Simulation summary

When Nb7Mo5 in No. 123 is calculated with r2SCAN meta-GGA, the density is 9.26 g/cm³, the energy above competing phases is 2 meV/atom, the cohesive energy is 6.19 eV/atom and the states at Fermi level is 0.64 per eV per atom.

When TmNiGe in Pnma is calculated with r2SCAN meta-GGA, the density is 9.85 g/cm³, the energy above competing phases is -50 meV/atom and the states at Fermi level is 0.49 per eV per atom.

When NaCaBi2 in P4/mmm is calculated with r2SCAN meta-GGA, the density is 6.86 g/cm³, the energy above competing phases is 15 meV/atom, the cohesive energy is 2.58 eV/atom and the states at Fermi level is 0.27 per eV per atom.

We ran r2SCAN meta-GGA on grattarolaite (Fe3O3(PO4)) in R3m and found that its density is 4.07 g/cm³, its energy above competing phases is 5 meV/atom and its cohesive energy is 5.30 eV/atom. In experiments on it, the density is 4.06 g/cm³ (single crystal, 298 K, X-ray diffraction).

We ran r²SCAN+rVV10 on CuMn3Cl8 in No. 12 and found that its density is 3.25 g/cm³, its energy above competing phases is 20 meV/atom and its cohesive energy is 3.50 eV/atom.

When Sc5Sb2 in No. 63 is calculated with r²SCAN+rVV10, the density is 4.79 g/cm³, the energy above competing phases is 22 meV/atom, the cohesive energy is 4.57 eV/atom and the states at Fermi level is 0.89 per eV per atom.

We ran r2SCAN meta-GGA on YCo3Ga2 in No. 191 and found that its density is 7.57 g/cm³, its energy above competing phases is 76 meV/atom, its cohesive energy is 4.31 eV/atom and its states at Fermi level is 0.56 per eV per atom.

We ran r²SCAN+rVV10 on pyrochlore Tl2Ge2O7 and found that its density is 9.15 g/cm³, its energy above competing phases is -15 meV/atom and its cohesive energy is 4.42 eV/atom.

We ran r2SCAN meta-GGA on Fe7Pd6 in No. 55 and found that its density is 9.73 g/cm³, its energy above competing phases is 59 meV/atom, its cohesive energy is 4.45 eV/atom and its states at Fermi level is 0.45 per eV per atom.

When Fe5Al6 in No. 139 is calculated with r²SCAN+rVV10, the density is 5.45 g/cm³, the energy above competing phases is 48 meV/atom, the cohesive energy is 4.47 eV/atom and the states at Fermi level is 0.36 per eV per atom.

When spinel CdAl2Se4 is calculated with r2SCAN meta-GGA, the density is 5.01 g/cm³, the energy above competing phases is 57 meV/atom and the cohesive energy is 3.55 eV/atom. In the lab, CdAl2Se4 (Fd-3m) shows a density of 5.13 g/cm³ (spinel, calculated from X-ray cell; phase made at 4.5 GPa and 400 C).

When Na6Hf2O7 in No. 15 is calculated with r2SCAN meta-GGA, the density is 5.32 g/cm³, the energy above competing phases is 48 meV/atom and the cohesive energy is 5.11 eV/atom.

When NaCl-type RaS is calculated with r²SCAN+rVV10, the density is 6.00 g/cm³, the energy above competing phases is -313 meV/atom and the cohesive energy is 4.66 eV/atom. Experimentally, it has a density of 6.03 g/cm³.

When CsAu4Bi4 in No. 137 is calculated with r²SCAN+rVV10, the density is 11.48 g/cm³, the energy above competing phases is 2 meV/atom, the cohesive energy is 3.02 eV/atom and the states at Fermi level is 0.26 per eV per atom.

We ran DFT (PBEsol) on In3Se2S2 in No. 12 and found that its density is 5.76 g/cm³, its energy above competing phases is 13 meV/atom and its states at Fermi level is 0.18 per eV per atom.

We ran rev-vdW-DF2 on Mg2Al2Se4S in No. 164 and found that its density is 3.66 g/cm³ and its energy above competing phases is 32 meV/atom.

When Li2ZrTeO6 in No. 146 is calculated with r²SCAN+rVV10, the density is 5.14 g/cm³, the energy above competing phases is -4 meV/atom and the cohesive energy is 5.24 eV/atom.

When Pt4Au5 in No. 139 is calculated with vdW-DF-cx, the density is 20.07 g/cm³, the energy above competing phases is 17 meV/atom and the states at Fermi level is 0.97 per eV per atom.

We ran r²SCAN+rVV10 on BiAlTeCl4 in I-4 and found that its density is 3.93 g/cm³, its energy above competing phases is 10 meV/atom and its cohesive energy is 3.36 eV/atom.

When Li2InAlSe4 in I-4 is calculated with r²SCAN+rVV10, the density is 4.02 g/cm³, the energy above competing phases is -1 meV/atom and the cohesive energy is 3.69 eV/atom.

When LaTmO3 in No. 62 is calculated with HSE06 hybrid DFT, the density is 8.05 g/cm³ and the energy above competing phases is 14 meV/atom.

When GdZnSn in No. 194 is calculated with r2SCAN meta-GGA, the density is 7.99 g/cm³, the energy above competing phases is -68 meV/atom and the cohesive energy is 3.56 eV/atom.

We ran r2SCAN meta-GGA on Zn2In2O5 in No. 160 and found that its density is 6.30 g/cm³, its energy above competing phases is 94 meV/atom and its cohesive energy is 4.10 eV/atom.

When Nd3CuGa3 in No. 12 is calculated with r2SCAN meta-GGA, the density is 7.03 g/cm³, the energy above competing phases is 16 meV/atom and the states at Fermi level is 0.56 per eV per atom.